Relaxed structures from a DFT study of these cases:
- atomic O on the Si-terminated hexagonal MoSi2(10-11) surface; 1.4 O atoms/nm²
- subsurface interstitial O under the Si-terminated hexagonal MoSi2(10-11) surface; 1.4 O atoms/nm²
- inward diffusion of O at the Si-terminated hexagonal MoSi2(10-11) surface; 1.4 O atoms/nm²
- outward diffusion of O at the Si-terminated hexagonal MoSi2(10-11) surface; 1.4 O atoms/nm²
- the transition state for diffusion of O into the Si-terminated hexagonal MoSi2(10-11) surface; 1.4 O atoms/nm²

They can include metastable forms, forms that only their symmetry keeps from distorting, and reference structures, such as a clean host or a free molecule. Many lattices were held, and may come from another functional. Learned potentials proposed many of the starting structures, and made any amorphous part.

A slab (18 Mo, 1 O and 40 Si atoms), relaxed in rev-vdW-DF2 with the first 18 atoms held:
59
Lattice="8.0505 0 0 -2.6412 8.8361 0 0 0 23.8" pbc="T T F"
Si 4.406 2.539 5.5
Si 6.859 3.272 5.518
Si 3.085 6.957 5.5
Si 5.538 7.69 5.518
Si 1.932 0.578 6.096
Si 0.611 4.996 6.096
Mo 4.406 0.114 6.648
Si 6.879 0.835 6.639
Mo 3.085 4.532 6.648
Si 5.559 5.253 6.639
Mo 0.622 2.592 7.217
Mo -0.699 7.01 7.217
Si 3.085 2.107 7.795
Mo 5.548 2.862 7.786
Si 1.764 6.525 7.795
Mo 4.228 7.28 7.786
Si 0.632 0.189 8.338
Si -0.689 4.607 8.338
Si 5.499 0.479 8.894
Si 1.748 4.174 8.871
Si 4.177 4.895 8.895
Si 0.428 8.592 8.873
Si 7.311 2.183 9.498
Si 5.988 6.597 9.498
Si 4.204 2.443 10.049
Si 2.885 6.859 10.049
Mo 1.73 1.719 10.072
Mo 0.413 6.139 10.075
Mo 5.98 4.211 10.605
Mo 4.657 8.627 10.607
Mo 4.18 0.045 11.194
Si 0.401 3.706 11.216
Mo 2.861 4.46 11.187
Si -0.925 8.124 11.207
Si 5.967 1.779 11.735
Si 4.642 6.198 11.743
Si 0.354 1.34 12.33
Si -0.977 5.772 12.334
Si 2.813 2.099 12.392
Si 1.488 6.507 12.389
Si 4.603 3.821 13.012
Si 3.272 8.235 13.015
Mo -0.989 3.317 13.372
Mo 5.734 7.737 13.385
Si 1.476 4.06 13.542
Si 0.165 8.48 13.502
Mo 4.63 1.376 14.068
Mo 3.288 5.785 14.066
Mo 1.443 1.643 14.555
Mo 0.111 6.076 14.558
Si 5.779 5.293 14.742
Si 7.098 0.978 14.752
Si 3.248 3.349 15.174
Si 1.898 7.778 15.21
Si 4.4 7.498 15.644
Si 5.846 3.067 15.755
Si 0.143 3.61 15.764
Si -1.135 8.079 15.786
O 5.595 7.567 16.821

A slab (18 Mo, 1 O and 40 Si atoms), relaxed in rev-vdW-DF2 with the first 18 atoms held:
59
Lattice="8.0505 0 0 -2.6412 8.8361 0 0 0 23.8" pbc="T T F"
Si 4.406 2.539 5.5
Si 6.859 3.272 5.518
Si 3.085 6.957 5.5
Si 5.538 7.69 5.518
Si 1.932 0.578 6.096
Si 0.611 4.996 6.096
Mo 4.406 0.114 6.648
Si 6.879 0.835 6.639
Mo 3.085 4.532 6.648
Si 5.559 5.253 6.639
Mo 0.622 2.592 7.217
Mo -0.699 7.01 7.217
Si 3.085 2.107 7.795
Mo 5.548 2.862 7.786
Si 1.764 6.525 7.795
Mo 4.228 7.28 7.786
Si 0.632 0.189 8.338
Si -0.689 4.607 8.338
Si 5.501 0.478 8.892
Si 1.747 4.174 8.87
Si 4.178 4.894 8.893
Si 0.429 8.592 8.87
Si 7.312 2.181 9.499
Si 5.988 6.599 9.498
Si 4.203 2.441 10.047
Si 2.888 6.858 10.045
Mo 1.729 1.719 10.077
Mo 0.409 6.137 10.072
Mo 5.978 4.212 10.611
Mo 4.658 8.627 10.608
Mo 4.177 0.04 11.186
Si 0.397 3.706 11.213
Mo 2.859 4.462 11.186
Si -0.926 8.126 11.206
Si 5.966 1.775 11.736
Si 4.648 6.201 11.75
Si 0.361 1.343 12.349
Si -0.968 5.77 12.328
Si 2.801 2.101 12.402
Si 1.5 6.508 12.377
Si 4.602 3.817 12.994
Si 3.284 8.236 13.002
Mo -0.985 3.312 13.379
Mo -2.301 7.753 13.383
Si 1.491 4.052 13.533
Si 0.175 8.466 13.495
Mo 4.635 1.373 14.047
Mo 3.314 5.795 14.057
Mo 1.434 1.661 14.637
Mo 0.112 6.059 14.554
Si 7.048 0.922 14.739
Si 5.762 5.264 14.77
Si 3.275 3.379 15.178
Si 1.928 7.784 15.173
Si 0.132 3.662 15.748
Si 5.844 3 15.771
Si 4.455 7.435 15.758
Si -1.24 7.696 15.83
O 1.731 0.423 16.24

A slab (18 Mo, 1 O and 40 Si atoms), relaxed in rev-vdW-DF2 with the first 18 atoms held:
59
Lattice="8.0505 0 0 -2.6412 8.8361 0 0 0 23.8" pbc="T T F"
Si 4.406 2.539 5.5
Si 6.859 3.272 5.518
Si 3.085 6.957 5.5
Si 5.538 7.69 5.518
Si 1.932 0.578 6.096
Si 0.611 4.996 6.096
Mo 4.406 0.114 6.648
Si 6.879 0.835 6.639
Mo 3.085 4.532 6.648
Si 5.559 5.253 6.639
Mo 0.622 2.592 7.217
Mo -0.699 7.01 7.217
Si 3.085 2.107 7.795
Mo 5.548 2.862 7.786
Si 1.764 6.525 7.795
Mo 4.228 7.28 7.786
Si 0.632 0.189 8.338
Si -0.689 4.607 8.338
Si 5.498 0.483 8.893
Si 1.748 4.173 8.879
Si 4.175 4.894 8.898
Si 0.427 8.595 8.868
Si 7.312 2.187 9.504
Si 5.99 6.6 9.495
Si 2.88 6.859 10.045
Mo 1.733 1.724 10.078
Si 4.205 2.443 10.053
Mo 0.408 6.132 10.068
Mo 5.978 4.209 10.602
Mo 4.655 8.626 10.6
Mo 4.176 0.04 11.17
Si 0.4 3.713 11.244
Mo 2.861 4.461 11.205
Si -0.92 8.128 11.211
Si 5.959 1.776 11.74
Si 4.644 6.187 11.729
Si 0.341 1.357 12.329
Si -0.966 5.763 12.312
Si 2.786 2.094 12.411
Si 1.47 6.508 12.379
Si 3.276 8.211 12.978
Si 4.576 3.795 13.08
Mo -2.311 7.74 13.349
Mo 7.038 3.329 13.378
Si 0.141 8.487 13.543
Si 1.471 4.053 13.641
Mo 4.646 1.331 14.046
Mo 3.293 5.807 14.034
Mo 1.386 1.661 14.562
Si 5.759 5.452 14.627
Mo 0.092 6.074 14.557
Si 7.088 0.848 14.709
Si 1.923 7.771 15.155
Si 3.291 3.229 15.276
Si 4.52 7.394 15.736
Si -0.008 3.582 15.821
Si -1.206 8.066 15.767
Si 5.781 2.782 15.864
O 4.432 3.6 16.524

A slab (18 Mo, 1 O and 40 Si atoms), relaxed in rev-vdW-DF2 with the first 18 atoms held:
59
Lattice="8.0505 0 0 -2.6412 8.8361 0 0 0 23.8" pbc="T T F"
Si 4.406 2.539 5.5
Si 6.859 3.272 5.518
Si 3.085 6.957 5.5
Si 5.538 7.69 5.518
Si 1.932 0.578 6.096
Si 0.611 4.996 6.096
Mo 4.406 0.114 6.648
Si 6.879 0.835 6.639
Mo 3.085 4.532 6.648
Si 5.559 5.253 6.639
Mo 0.622 2.592 7.217
Mo -0.699 7.01 7.217
Si 3.085 2.107 7.795
Mo 5.548 2.862 7.786
Si 1.764 6.525 7.795
Mo 4.228 7.28 7.786
Si 0.632 0.189 8.338
Si -0.689 4.607 8.338
Si 5.503 0.472 8.89
Si 1.747 4.173 8.869
Si 4.18 4.89 8.893
Si 0.425 8.594 8.862
Si 7.311 2.181 9.507
Si 5.986 6.602 9.497
Si 4.219 2.438 10.039
Si 2.888 6.858 10.041
Mo 1.728 1.72 10.078
Mo 0.407 6.136 10.063
Mo 5.989 4.213 10.622
Mo 4.644 8.629 10.648
Mo 4.184 0.032 11.171
Si 0.408 3.709 11.214
Mo 2.868 4.464 11.181
Si -0.919 8.131 11.208
Si 5.997 1.787 11.757
Si 4.661 6.199 11.751
Si -0.979 5.777 12.336
Si 0.402 1.364 12.352
Si 2.871 2.098 12.367
Si 1.465 6.47 12.356
Si 3.24 8.126 12.898
Si 4.635 3.826 12.975
Mo -0.947 3.36 13.417
Mo -2.272 7.778 13.397
Si 1.556 4.083 13.511
Si 0.228 8.497 13.489
Mo 4.69 1.37 14.046
Mo 3.352 5.802 14.05
O 6.674 0.144 14.333
Mo 0.127 6.109 14.541
Mo 1.579 1.713 14.563
Si 5.852 5.166 14.777
Si 7.322 1.478 15.21
Si 3.358 3.343 15.176
Si 1.844 7.758 15.234
Si 0.324 3.782 15.74
Si -1.133 8.157 15.676
Si 4.772 7.041 15.806
Si 5.803 3.022 15.944

A slab (18 Mo, 1 O and 40 Si atoms), relaxed in rev-vdW-DF2 with the first 18 atoms held:
59
Lattice="8.0505 0 0 -2.6412 8.8361 0 0 0 23.8" pbc="T T F"
Si 4.406 2.539 5.5
Si 6.859 3.272 5.518
Si 3.085 6.957 5.5
Si 5.538 7.69 5.518
Si 1.932 0.578 6.096
Si 0.611 4.996 6.096
Mo 4.406 0.114 6.648
Si 6.879 0.835 6.639
Mo 3.085 4.532 6.648
Si 5.559 5.253 6.639
Mo 0.622 2.592 7.217
Mo -0.699 7.01 7.217
Si 3.085 2.107 7.795
Mo 5.548 2.862 7.786
Si 1.764 6.525 7.795
Mo 4.228 7.28 7.786
Si 0.632 0.189 8.338
Si -0.689 4.607 8.338
Si 5.493 0.494 8.903
Si 1.747 4.175 8.864
Si 4.178 4.887 8.899
Si 0.426 8.588 8.889
Si 7.302 2.18 9.506
Si 5.999 6.602 9.493
Si 2.874 6.862 10.035
Mo 1.715 1.703 10.051
Si 4.197 2.447 10.097
Mo 0.416 6.15 10.074
Mo 6.003 4.213 10.625
Mo 4.651 8.623 10.606
Si 0.41 3.684 11.216
Mo 2.842 4.464 11.163
Si -0.902 8.122 11.221
Mo 4.194 0.092 11.261
Si 4.628 6.265 11.695
Si 6.023 1.766 11.767
Si 0.369 1.299 12.34
Si -0.935 5.771 12.336
Si 2.772 2.061 12.372
Si 1.507 6.524 12.398
Si 4.804 4.082 12.871
Si 3.322 8.224 13.11
Mo -0.908 3.259 13.439
Mo -2.27 7.704 13.384
Si 1.486 4.071 13.49
O 3.993 2.729 13.594
Si 0.236 8.528 13.564
Mo 3.331 5.786 14.054
Mo 4.904 1.166 14.52
Mo 1.465 1.609 14.591
Mo 0.109 6.049 14.566
Si 7.276 0.812 14.799
Si 5.791 5.132 14.866
Si 3.128 3.431 15.219
Si 1.953 7.632 15.282
Si 0.245 3.653 15.782
Si 4.603 7.204 15.757
Si -1.15 8.066 15.756
Si 6.021 2.987 15.926

A slab (18 Mo, 1 O and 40 Si atoms), relaxed in rev-vdW-DF2 with the first 18 atoms held:
59
Lattice="8.0505 0 0 -2.6412 8.8361 0 0 0 23.8" pbc="T T F"
Si 4.406 2.539 5.5
Si 6.859 3.272 5.518
Si 3.085 6.957 5.5
Si 5.538 7.69 5.518
Si 1.932 0.578 6.096
Si 0.611 4.996 6.096
Mo 4.406 0.114 6.648
Si 6.879 0.835 6.639
Mo 3.085 4.532 6.648
Si 5.559 5.253 6.639
Mo 0.622 2.592 7.217
Mo -0.699 7.01 7.217
Si 3.085 2.107 7.795
Mo 5.548 2.862 7.786
Si 1.764 6.525 7.795
Mo 4.228 7.28 7.786
Si 0.632 0.189 8.338
Si -0.689 4.607 8.338
Si 5.493 0.481 8.904
Si 1.751 4.176 8.865
Si 4.175 4.911 8.903
Si 0.423 8.6 8.877
Si 7.294 2.186 9.513
Si 5.97 6.615 9.559
Mo 0.392 6.135 9.91
Mo 1.718 1.72 10.088
Si 4.194 2.469 10.062
Si 2.841 6.862 10.122
Mo 5.965 4.2 10.625
Mo 4.629 8.639 10.631
Mo 4.169 0.063 11.229
Si 0.391 3.688 11.224
Mo 2.867 4.454 11.191
Si -0.957 8.23 11.24
Si 5.944 1.806 11.76
Si 4.624 6.22 11.766
O 0.183 6.072 11.904
Si 0.333 1.365 12.364
Si 2.803 2.12 12.427
Si -1.237 5.641 12.727
Si 1.559 6.701 12.675
Si 4.584 3.846 13.092
Si 3.329 8.349 13.101
Mo 7.045 3.299 13.438
Mo 5.718 7.762 13.453
Si 1.453 4.104 13.582
Si 0.128 8.49 13.634
Mo 4.603 1.404 14.13
Mo 3.309 5.803 14.147
Mo 1.418 1.671 14.588
Si 7.082 0.974 14.916
Mo 0.093 6.108 14.867
Si 5.727 5.392 15.116
Si 3.21 3.387 15.221
Si 1.929 7.827 15.316
Si 5.808 3.039 15.818
Si 0.121 3.588 15.822
Si 4.445 7.509 15.849
Si -1.235 8.107 15.846

A slab (18 Mo, 1 O and 40 Si atoms), relaxed in rev-vdW-DF2 with the first 18 atoms held:
59
Lattice="8.0505 0 0 -2.6412 8.8361 0 0 0 23.8" pbc="T T F"
Si 4.406 2.539 5.5
Si 6.859 3.272 5.518
Si 3.085 6.957 5.5
Si 5.538 7.69 5.518
Si 1.932 0.578 6.096
Si 0.611 4.996 6.096
Mo 4.406 0.114 6.648
Si 6.879 0.835 6.639
Mo 3.085 4.532 6.648
Si 5.559 5.253 6.639
Mo 0.622 2.592 7.217
Mo -0.699 7.01 7.217
Si 3.085 2.107 7.795
Mo 5.548 2.862 7.786
Si 1.764 6.525 7.795
Mo 4.228 7.28 7.786
Si 0.632 0.189 8.338
Si -0.689 4.607 8.338
Si 1.734 4.184 8.835
Si 5.505 0.461 8.893
Si 4.165 4.907 8.892
Si 0.428 8.585 8.887
Si 7.323 2.176 9.491
Si 6.005 6.603 9.459
Si 4.211 2.407 10.039
Mo 1.744 1.728 10.096
Mo 0.386 6.145 10.071
Si 2.879 6.852 10.095
Mo 5.962 4.197 10.587
Mo 4.675 8.626 10.633
Mo 2.762 4.463 11.15
Mo 4.199 0.035 11.221
Si 0.384 3.711 11.227
Si -0.906 8.127 11.238
Si 6.02 1.732 11.731
Si 4.817 6.253 11.68
Si 0.366 1.359 12.37
Si 2.774 2.157 12.428
Si -0.941 5.759 12.388
Si 1.515 6.49 12.419
Si 4.762 3.636 12.833
O 3.971 5.162 12.836
Si 3.276 8.21 13.115
Mo -0.954 3.35 13.394
Mo -2.29 7.767 13.473
Si 0.176 8.517 13.542
Si 1.486 4.15 13.592
Mo 4.608 1.431 14.061
Mo 1.439 1.706 14.596
Mo 3.327 5.991 14.631
Mo 0.162 6.128 14.611
Si 7.092 0.957 14.834
Si 5.868 5.538 14.954
Si 3.176 3.398 15.302
Si 1.854 7.948 15.274
Si 5.767 3.115 15.678
Si 0.13 3.703 15.768
Si -1.086 8.15 15.819
Si 4.617 7.685 15.988

A slab (18 Mo, 1 O and 40 Si atoms), relaxed in rev-vdW-DF2 with the first 18 atoms held:
59
Lattice="8.0505 0 0 -2.6412 8.8361 0 0 0 23.8" pbc="T T F"
Si 4.406 2.539 5.5
Si 6.859 3.272 5.518
Si 3.085 6.957 5.5
Si 5.538 7.69 5.518
Si 1.932 0.578 6.096
Si 0.611 4.996 6.096
Mo 4.406 0.114 6.648
Si 6.879 0.835 6.639
Mo 3.085 4.532 6.648
Si 5.559 5.253 6.639
Mo 0.622 2.592 7.217
Mo -0.699 7.01 7.217
Si 3.085 2.107 7.795
Mo 5.548 2.862 7.786
Si 1.764 6.525 7.795
Mo 4.228 7.28 7.786
Si 0.632 0.189 8.338
Si -0.689 4.607 8.338
Si 5.497 0.476 8.891
Si 1.747 4.175 8.876
Si 4.181 4.894 8.894
Si 0.426 8.592 8.862
Si 7.308 2.179 9.501
Si 5.987 6.6 9.503
Si 4.208 2.435 10.048
Si 2.887 6.861 10.046
Mo 1.733 1.726 10.081
Mo 0.402 6.13 10.066
Mo 5.978 4.202 10.625
Mo 4.661 8.632 10.606
Mo 4.184 0.025 11.153
Si 0.387 3.703 11.228
Mo 2.857 4.472 11.203
Si -0.917 8.132 11.209
Si 5.962 1.779 11.742
Si 4.655 6.189 11.756
Si -0.968 5.777 12.32
Si 0.33 1.345 12.357
Si 2.78 2.107 12.385
Si 1.519 6.509 12.371
Si 4.603 3.796 13.032
Si 3.303 8.233 12.99
Mo 7.053 3.323 13.423
Mo -2.303 7.764 13.362
Si 1.548 4.075 13.519
Si 0.144 8.486 13.518
Mo 4.569 1.325 13.963
Mo 3.399 5.78 14.117
Mo 0.171 6.097 14.51
Mo 1.388 1.692 14.574
Si 7.039 0.882 14.843
Si 5.856 5.364 14.76
Si 1.958 7.799 15.13
Si 3.29 3.277 15.253
O 6.42 3.712 15.656
Si 0.291 3.796 15.692
Si 4.552 7.47 15.748
Si -1.149 8.04 15.734
Si 5.381 2.331 16.232

A slab (18 Mo, 1 O and 40 Si atoms), relaxed in rev-vdW-DF2 with the first 18 atoms held:
59
Lattice="8.0505 0 0 -2.6412 8.8361 0 0 0 23.8" pbc="T T F"
Si 4.406 2.539 5.5
Si 6.859 3.272 5.518
Si 3.085 6.957 5.5
Si 5.538 7.69 5.518
Si 1.932 0.578 6.096
Si 0.611 4.996 6.096
Mo 4.406 0.114 6.648
Si 6.879 0.835 6.639
Mo 3.085 4.532 6.648
Si 5.559 5.253 6.639
Mo 0.622 2.592 7.217
Mo -0.699 7.01 7.217
Si 3.085 2.107 7.795
Mo 5.548 2.862 7.786
Si 1.764 6.525 7.795
Mo 4.228 7.28 7.786
Si 0.632 0.189 8.338
Si -0.689 4.607 8.338
Si 5.499 0.478 8.892
Si 1.743 4.176 8.87
Si 4.172 4.894 8.893
Si 0.425 8.59 8.869
Si 7.308 2.184 9.509
Si 5.986 6.597 9.504
Si 4.208 2.436 10.044
Si 2.893 6.857 10.048
Mo 1.727 1.718 10.076
Mo 0.408 6.135 10.078
Mo 5.971 4.209 10.612
Mo 4.662 8.626 10.605
Mo 4.176 0.032 11.17
Si 0.395 3.702 11.229
Mo 2.853 4.46 11.17
Si -0.935 8.128 11.219
Si 5.958 1.777 11.753
Si 4.654 6.204 11.755
Si 0.275 1.339 12.384
Si 2.78 2.092 12.368
Si -0.963 5.771 12.351
Si 1.508 6.527 12.378
Si 4.614 3.8 12.969
Si 3.325 8.252 13.04
Mo -0.975 3.356 13.393
Mo -2.277 7.759 13.379
Si 1.505 4.064 13.528
Si 0.239 8.456 13.492
Mo 4.582 1.379 14.01
Mo 3.309 5.753 13.992
Mo 1.509 1.683 14.556
Mo 0.096 6.135 14.603
Si 5.747 5.403 14.67
Si 3.348 3.414 15.17
Si 2.125 7.723 15.2
O -2.565 8.784 15.491
Si 6.006 2.668 15.712
Si 0.151 3.729 15.729
Si -0.923 8.133 15.724
Si 6.437 0.329 16.111
Si 3.347 1.099 16.397

A slab (18 Mo, 1 O and 40 Si atoms), relaxed in rev-vdW-DF2 with the first 18 atoms held:
59
Lattice="8.0505 0 0 -2.6412 8.8361 0 0 0 23.8" pbc="T T F"
Si 4.406 2.539 5.5
Si 6.859 3.272 5.518
Si 3.085 6.957 5.5
Si 5.538 7.69 5.518
Si 1.932 0.578 6.096
Si 0.611 4.996 6.096
Mo 4.406 0.114 6.648
Si 6.879 0.835 6.639
Mo 3.085 4.532 6.648
Si 5.559 5.253 6.639
Mo 0.622 2.592 7.217
Mo -0.699 7.01 7.217
Si 3.085 2.107 7.795
Mo 5.548 2.862 7.786
Si 1.764 6.525 7.795
Mo 4.228 7.28 7.786
Si 0.632 0.189 8.338
Si -0.689 4.607 8.338
Si 5.498 0.472 8.892
Si 1.746 4.176 8.87
Si 4.179 4.895 8.894
Si 0.423 8.591 8.864
Si 7.303 2.183 9.506
Si 5.981 6.6 9.514
Si 4.214 2.434 10.043
Si 2.893 6.852 10.045
Mo 1.728 1.724 10.066
Mo 0.402 6.135 10.074
Mo 5.969 4.21 10.618
Mo 4.653 8.629 10.62
Mo 4.162 0.024 11.163
Si 0.403 3.715 11.205
Mo 2.867 4.471 11.178
Si -0.937 8.118 11.238
Si 5.949 1.757 11.781
Si 4.673 6.217 11.796
Si 0.327 1.378 12.31
Si -0.954 5.754 12.348
Si 2.785 2.096 12.355
Si 1.532 6.49 12.379
Si 4.61 3.809 12.993
Si 3.286 8.247 12.96
Mo -0.966 3.348 13.358
Si 1.539 4.054 13.51
Mo -2.282 7.797 13.486
Si 0.201 8.45 13.523
Mo 4.562 1.369 13.96
Mo 3.399 5.791 14.086
Mo 1.438 1.629 14.522
Mo 0.18 6.045 14.547
Si 5.875 5.228 14.773
O 7.754 0.574 14.965
Si 2.01 7.731 15.139
Si 3.305 3.33 15.186
Si 0.208 3.677 15.659
Si 6.279 0.622 15.799
Si 5.815 2.911 15.754
Si -1.015 7.901 15.809
Si 4.635 7.059 15.937

A slab (18 Mo, 1 O and 40 Si atoms), relaxed in rev-vdW-DF2 with the first 18 atoms held:
59
Lattice="8.0505 0 0 -2.6412 8.8361 0 0 0 23.8" pbc="T T F"
Si 4.406 2.539 5.5
Si 6.859 3.272 5.518
Si 3.085 6.957 5.5
Si 5.538 7.69 5.518
Si 1.932 0.578 6.096
Si 0.611 4.996 6.096
Mo 4.406 0.114 6.648
Si 6.879 0.835 6.639
Mo 3.085 4.532 6.648
Si 5.559 5.253 6.639
Mo 0.622 2.592 7.217
Mo -0.699 7.01 7.217
Si 3.085 2.107 7.795
Mo 5.548 2.862 7.786
Si 1.764 6.525 7.795
Mo 4.228 7.28 7.786
Si 0.632 0.189 8.338
Si -0.689 4.607 8.338
Si 5.497 0.483 8.893
Si 1.741 4.176 8.876
Si 4.173 4.899 8.898
Si 0.428 8.589 8.869
Si 7.303 2.182 9.514
Si 5.981 6.595 9.51
Mo 1.728 1.718 10.069
Si 4.201 2.435 10.053
Mo 0.404 6.132 10.064
Si 2.884 6.865 10.056
Mo 5.966 4.203 10.624
Mo 4.657 8.627 10.599
Mo 4.181 0.027 11.171
Si 0.391 3.683 11.229
Mo 2.845 4.488 11.189
Si -0.925 8.131 11.193
Si 5.942 1.761 11.753
Si 4.631 6.213 11.772
Si -0.963 5.765 12.322
Si 0.269 1.299 12.436
Si 2.728 2.125 12.365
Si 1.544 6.526 12.4
Si 4.583 3.831 12.998
Si 3.349 8.33 13.143
Mo -2.263 7.733 13.342
Mo 7.05 3.306 13.376
Si 1.51 4.106 13.542
Si 0.172 8.465 13.491
Mo 4.516 1.405 13.934
Mo 3.392 5.857 14.175
Mo 0.098 6.046 14.543
Mo 1.478 1.689 14.571
Si 5.808 5.249 14.776
Si 3.299 3.375 15.201
Si 1.808 7.76 15.223
Si 5.789 2.79 15.648
Si 0.19 3.677 15.697
Si 4.675 7.495 15.676
Si -1.051 8.077 15.682
O 4.194 8.775 16.634
Si 5.297 0.649 16.686

A slab (18 Mo, 1 O and 40 Si atoms), relaxed in rev-vdW-DF2 with the first 18 atoms held:
59
Lattice="8.0505 0 0 -2.6412 8.8361 0 0 0 23.8" pbc="T T F"
Si 4.406 2.539 5.5
Si 6.859 3.272 5.518
Si 3.085 6.957 5.5
Si 5.538 7.69 5.518
Si 1.932 0.578 6.096
Si 0.611 4.996 6.096
Mo 4.406 0.114 6.648
Si 6.879 0.835 6.639
Mo 3.085 4.532 6.648
Si 5.559 5.253 6.639
Mo 0.622 2.592 7.217
Mo -0.699 7.01 7.217
Si 3.085 2.107 7.795
Mo 5.548 2.862 7.786
Si 1.764 6.525 7.795
Mo 4.228 7.28 7.786
Si 0.632 0.189 8.338
Si -0.689 4.607 8.338
Si 5.497 0.486 8.888
Si 1.749 4.168 8.889
Si 4.179 4.894 8.899
Si 0.414 8.601 8.851
Si 7.306 2.185 9.504
Si 5.985 6.596 9.519
Si 2.886 6.861 10.012
Mo 1.739 1.729 10.082
Si 4.226 2.448 10.055
Mo 0.401 6.114 10.078
Mo 5.969 4.201 10.633
Mo 4.695 8.639 10.561
Mo 4.12 0.117 11.094
Si 0.383 3.663 11.247
Mo 2.858 4.45 11.223
Si -0.907 8.093 11.254
Si 5.967 1.707 11.806
Si 4.613 6.215 11.754
O 2.306 7.567 12.329
Si 0.331 1.298 12.373
Si 2.8 2.084 12.408
Si -1.039 5.74 12.368
Si 1.417 6.143 12.462
Si 4.592 3.815 13.09
Mo 7.047 3.277 13.428
Mo 5.734 7.695 13.422
Si 3.39 8.266 13.453
Si 0.106 8.491 13.616
Si 1.498 3.976 13.665
Mo 4.597 1.361 14.128
Mo 3.336 5.686 14.326
Mo 1.431 1.607 14.592
Mo 0.1 6.016 14.595
Si 5.783 5.261 14.864
Si 7.106 1.057 15.096
Si 3.258 3.306 15.282
Si 1.823 7.743 15.267
Si 0.129 3.561 15.829
Si 4.537 7.473 15.832
Si -1.183 8.023 15.79
Si 5.795 3.021 15.86

A slab (18 Mo, 1 O and 40 Si atoms), relaxed in rev-vdW-DF2 with the first 18 atoms held:
59
Lattice="8.0505 0 0 -2.6412 8.8361 0 0 0 23.8" pbc="T T F"
Si 4.406 2.539 5.5
Si 6.859 3.272 5.518
Si 3.085 6.957 5.5
Si 5.538 7.69 5.518
Si 1.932 0.578 6.096
Si 0.611 4.996 6.096
Mo 4.406 0.114 6.648
Si 6.879 0.835 6.639
Mo 3.085 4.532 6.648
Si 5.559 5.253 6.639
Mo 0.622 2.592 7.217
Mo -0.699 7.01 7.217
Si 3.085 2.107 7.795
Mo 5.548 2.862 7.786
Si 1.764 6.525 7.795
Mo 4.228 7.28 7.786
Si 0.632 0.189 8.338
Si -0.689 4.607 8.338
Si 5.498 0.47 8.898
Si 1.746 4.17 8.886
Si 4.171 4.911 8.903
Si 0.427 8.595 8.862
Si 7.316 2.182 9.495
Si 5.98 6.595 9.504
Si 4.192 2.446 10.036
Mo 1.728 1.727 10.071
Mo 0.397 6.125 10.056
Si 2.879 6.864 10.1
Mo 5.976 4.205 10.603
Mo 4.671 8.628 10.633
Mo 4.151 0.062 11.161
Si 0.42 3.699 11.217
Mo 2.877 4.492 11.242
Si -0.922 8.105 11.2
Si 5.952 1.842 11.694
Si 4.708 6.18 11.764
Si 0.381 1.352 12.339
Si -0.953 5.718 12.34
Si 2.825 2.108 12.4
Si 1.448 6.479 12.375
Si 3.453 8.487 12.907
Si 4.638 3.816 13.116
Mo -0.954 3.289 13.382
Mo -2.22 7.691 13.437
Si 0.18 8.481 13.445
O 2.698 7.075 13.461
Si 1.552 4.124 13.556
Mo 4.635 1.376 14.078
Mo 3.588 5.605 14.508
Mo 1.425 1.64 14.567
Mo 0.15 6.048 14.6
Si 5.96 5.248 14.801
Si 7.096 0.711 14.875
Si 3.251 3.251 15.281
Si 1.481 8.059 15.437
Si 0.173 3.658 15.741
Si 5.921 2.807 15.756
Si -1.122 8.104 15.78
Si 4.684 7.41 15.934
